Calculated properties

When the reaction O2* → 2 O* on Ru(0001) precovered with 2.9 PF3 per nm² (1.02 nm² cell) is calculated with optB88-vdW//rev-vdW-DF2 (remark: the same calculation in rev-vdW-DF2 missed its lab check on clean surfaces' barriers; an adsorbed state may be short-lived; the saddle is mainly another motion than the bond's breaking), the activation barrier from the adsorbed reactant is 0.22 eV. We ran rev-vdW-DF2//r2SCAN+rVV10 on the etch step (*Ge)2GeBr2 + F(g) → (*Ge)GeBr2F + *Ge• (F• breaking the Ge-Ge back bond; once the site has reacted with 1 Br2) on Ge(111):Br with one Br per top Ge (1.25 nm² cell) (remark: not checked against measurements; an adsorbed atom starts beneath the surface; includes the strain of a crowded layer; other bonds change too) and found that its reaction energy (from the separated reactants to the product) is -5.30 eV. When CH<sub>3</sub>CH<sub>2</sub>OH* → CH<sub>3</sub>CH<sub>2</sub>O* + H* on Ir(111) precovered with 7.8 CO/nm² (1.03 nm² cell) is calculated with r2SCAN+rVV10//rev-vdW-DF2 (remark: the same calculation in rev-vdW-DF2 missed its lab check on clean surfaces' barriers; the layer rearranges into a higher form than its reference, and a lower one may exist), the activation barrier from the adsorbed reactant is 0.80 eV, the reverse activation barrier from the separately adsorbed products is 0.64 eV and the energy of the transition state less that on the clean surface, both relative to the gas is 0.22 eV. We ran HSE06 on r2SCAN geometries on a Ga atom (bonded to 5 O; 2.79 Å from the defect) at interstitial H (charge -1; as a hydroxyl; nearest metals Ga at 2.4 Å, Ga at 2.7 Å, Ga at 2.7 Å, In at 2.7 Å and In at 2.8 Å) in non-crystalline In–Ga–Zn oxide with [In]:[Ga]:[Zn] = 1:3:2 (remark: such values missed their lab check; a learned potential made the glass; metals trap two of the electrons, and in HSE06 such forms are almost never as stable as charge +1) and found that its quadrupole coupling C_Q of ⁷¹Ga is 15.9 MHz. We ran RPBE//r2SCAN+rVV10 on the reaction C(CH3)3* → H* + CH2C(CH3)2(g) (β-hydride elimination; the group's β H atom goes to a surface Sb atom that is bonded to its site) at two bonded surface atoms (Ga-C(CH3)3 and bare Sb) on otherwise clean (110)-oriented GaSb surface (1.58 nm² cell) (remark: not checked against measurements) and found that its reaction energy (to the separated products) is 0.45 eV, its reaction energy (to the adsorbed products, before desorption) is 1.25 eV and its desorption energy of the gaseous product is -0.79 eV. When the conversion of aqueous [Hf(H<sub>3</sub>SiO<sub>4</sub>)(OH)(H<sub>2</sub>O)<sub>5</sub>]²⁺ to [Hf(H<sub>3</sub>SiO<sub>4</sub>)<sub>2</sub>(H<sub>2</sub>O)<sub>6</sub>]²⁺ by uptake of one H<sub>4</sub>SiO<sub>4</sub> (ligand, in any protonation state: silicate) is calculated with PBE0-D3(BJ)/SMD//B3LYP-D4 with no outer waters (remark: not checked against measurements, and ωB97M-V/SMD's mean absolute error on binding constants is 9.3 log units), the log10 of the equilibrium constant at 25 °C is 0.1. We ran r2SCAN on r2SCAN+rVV10 geometries on an N atom (in a molecule with no bond to the surface; bonded to H, C and Si; donating an H bond to O) of intact adsorbed SiH2(NHtBu)2 on hydroxylated α-Al<sub>2</sub>O<sub>3</sub>(0001) termination with 15.3 μ-OH/nm² (coverage 0.73 per nm²) and found that its Bader charge of N (ground state) is -1.67 e, its Bader charge of N (with the core hole, counting its charge) is -1.44 e and its adsorbate's gain of Bader electrons with the core hole (which overstates the charge transfer) is 0.08. When randomly placed V atoms on Al sites in NiAl (Pm-3m) (11.8 per 100 lattice sites, or 24% of the Al sites, begun with parallel moments) is calculated with PBEsol, the density of states at the Fermi level is 0.66 states/(eV atom). We ran r2SCAN on a N self-interstitial (N<sub>i</sub>) in c-BN (net spin 2 μB at charge +1 and 1 μB at charge 0) (remark: this method missed its lab check) and found that its transition level above valence band (+1/0) is 1.32 eV and its transition level below conduction band (+1/0) is 3.68 eV. We ran r2SCAN + T-matrix and Boltzmann transport on Co on Al's site in AlSb (F-43m) (charge -1, 3 unpaired electrons, no free-carrier scattering, 1e20 defects/cm³) (remark: this method missed its lab check on dopants that give free carriers; the defect's scattering is probably a little low; leaves out scattering by the defect's spin or reorientation) and found that its lattice thermal conductivity at 200 K is 63.6 W/(m K), its lattice thermal conductivity at 400 K is 33.4 W/(m K) and its lattice thermal conductivity at 600 K is 21.6 W/(m K). We ran DLPNO-CCSD(T)/CBS//B3LYP-D4 plus ωB97M-V/SMD solvation on the aqueous reaction CH3C(O)OOH + SiF3(Si(GeH3)3) → CH3COOH + SiF3(OSi(GeH3)3) (undissociated molecules at 1 mol/L in pure water, no explicit solvent) (remark: checked against only a few measurements) and found that its Gibbs energy of reaction at 25 °C is -513.9 kJ/mol. When the reaction HfH(cyclo[CCHCHCHCH])Cp(NH)* → HfH(cyclo[CCHCHCHCH])(Cp)* + NH* on Hf/N-terminated HfN(100) is calculated with harmonic transition-state theory on rev-vdW-DF2 (remark: this method missed its lab check on barriers), the log10 of the forward rate constant in s⁻¹ (200 °C) is -4.3, the log10 of the forward rate constant in s⁻¹ (300 °C) is -1.3, the log10 of the forward rate constant in s⁻¹ (400 °C) is 0.7 and the log10 of the backward rate constant in s⁻¹ (300 °C, per site at unit coverages) is 12.9. When a Zn atom (with a share of the trapped electrons; neighbours O at 2.04, 2.05 and 2.07 Å; nearest metal Ga at 2.42 Å; 5.19 Å from the defect) at interstitial H (charge -1; as a hydroxyl; nearest metals Ga at 2.4 Å, Ga at 2.6 Å, Ga at 2.8 Å, Ga at 2.9 Å and Ga at 3.1 Å) in amorphous Ga-Zn oxide (Ga:Zn = 2:1) is calculated with r2SCAN (remark: a learned potential made the glass; metals trap two of the electrons), the gain of s electrons in the atom's sphere (relative to the same atom without the defect) is 0.07. When interstitial N in wurtzite AlN (P63mc) (net spin 1 μB at charge -2 and 0 μB at charge -3) is calculated with r2SCAN (remark: one charge is never the lowest (negative U)), the mass-weighted displacement ΔQ between the charge states (-2/-3) is 1.97 amu^½ Å and the largest displacement of an atom between the charge states (-2/-3) is 0.32 Å. We ran r2SCAN-D4//ωB97X-D3(BJ) on the reactant complex of the gas-phase oxidative addition Rh(acac)(cod) + CH3OH → RhH(CH3O)(acac)(cod) (singlet; acac: acetylacetonate, cod: 1,5-cyclooctadiene) (remark: not checked against measurements) and found that its enthalpy at 298 K relative to the separated reactants is -28.0 kJ/mol. We ran RPBE on r2SCAN+rVV10 geometries on a shorted capacitor of polar (Pca21) Hf0.5Zr0.5O2 (111) between Pt(111) electrodes (6 cation planes thick, ordered alloy, fcc Pt strained to fit the film, abrupt single-domain model, polarization counted from cubic fluorite, with La in place of all the outermost cations and 1/2 O removed for each outermost cation at its top interface) (remark: not checked against measurements; an electrode reconstructed) and found that its difference between the polarities in the two interfaces' mean electron barrier (polarized up minus down) is -0.13 eV and its energy difference between the polarities (polarized up minus down) is -0.18 J/m². We ran B3LYP-D4/C-PCM with no outer waters on VO(C<sub>3</sub>H<sub>3</sub>O<sub>4</sub>)(C<sub>3</sub>H<sub>4</sub>O<sub>4</sub>)(OH)⁺ (aq) (distorted octahedral, singlet, ligand bound by 4 carboxyl O, protonated at carboxyl O ×3; ligand, in any protonation state: malonate) and found that its shortest bond length from V to the ligand's carboxyl O is 1.857 Å, its longest bond length from V to the ligand's carboxyl O is 2.287 Å, its bond length from V to oxo is 1.564 Å and its bond length from V to hydroxide is 1.765 Å. When the ligand-exchange equilibrium [TeO(C<sub>2</sub>H<sub>3</sub>O<sub>2</sub>)(OH)<sub>4</sub>]⁻ + C<sub>2</sub>H<sub>4</sub>O<sub>2</sub> ⇌ [TeO(C<sub>2</sub>H<sub>3</sub>O<sub>2</sub>)<sub>2</sub>(OH)<sub>3</sub>]⁻ + H<sub>2</sub>O in water (ligand, in any protonation state: acetate) is calculated with ωB97M-V/SMD//B3LYP-D4 with no outer waters (remark: not checked against measurements, and ωB97M-V/SMD's mean absolute error on binding constants is 9.3 log units), the log10 of the equilibrium constant at 25 °C is -3.4 and the standard Gibbs energy of reaction at 25 °C is 19.6 kJ/mol. We ran r2SCAN+rVV10 on the reaction Et* → CH2=CH2* + H* (ligand's decomposition on a metal; following C2H6 → Et* + H) on bare Rh(111) (0.99 nm² cell) (remark: r2SCAN+rVV10's magnetism here may be an artefact) and found that its Bader charge of the reacting Rh atom at the transition state is 0.06 e and its Bader charge of the reacting H atom at the transition state is 0.02 e. We ran HSE06 on an Au atom occupying a Ga lattice site (Au<sub>Ga</sub>) in zincblende GaAs (charge +1, spin 3/2, about C3v symmetry, nucleus: As with 3 Ga at 2.46 to 2.47 Å and 1 Au at 2.53 Å, 2.53 Å from the atom with the most spin) (remark: the ground state is unsure; rough, as it's sensitive to the k-mesh) and found that its quadrupole coupling eQVzz/h of ⁷⁵As is 92.9 MHz and its field-gradient asymmetry η is 0.00. We ran r2SCAN ΔSCF on an added C atom (bonded to 1 N at 1.39 Å and 4 Ti at 2.15 to 2.25 Å; in the electrode's outer plane) at C on O's site (in the electrode's outer plane) in a stack of sandwich of non-crystalline Ta<sub>2</sub>O<sub>5</sub> between TiN(001) slabs (oxygen content raised by 5.2 atoms per nm²) (remark: atoms' shifts narrowly missed their lab check; one small model of the interface; includes a wider rearrangement of the stack; atoms move off their sites; the oxide's binding energies are probably too high) and found that its core-level C 1s binding energy (from the Fermi level, calibrated to one measured line) is 283.54 eV. We ran r2SCAN on an ordered substitutional alloy with Y occupying 1/16 of the Cu sites in Cu (#225) (neutral Cu15Y cell of symmetry Im-3m) (remark: good to about 1 Å³) and found that its volume change per Y atom (from the pure host) is 17.3 Å³. When the reaction Ti(CH3)2Cp2* → Ti(CH3)2(Cp)* + (Cp)* on Si-terminated C54-TiSi2(111) precovered with 7.7 CH3 per nm² (1.82 nm² cell) is calculated with harmonic transition-state theory on RPBE//rev-vdW-DF2 (remark: the surface itself rearranges; only an estimate, as no saddle converged; may be too fast, as any rise to the separated fragments isn't counted), the log10 of the reaction probability per collision from the gas (300 °C, if the layer doesn't block it) is -32.3. When Be-doped BAs (F-43m, 6.25% of B sites substituted, 2.3×10²¹ cm⁻³) (periodic array of neutral dopants, at the undoped r2SCAN lattice, no spin-orbit coupling) is calculated with TASK on r2SCAN geometries (remark: the same calculation in HSE06 missed its lab check), the optical effective mass of the holes is 0.350 m_e and the unscreened plasma energy is 3.00 eV.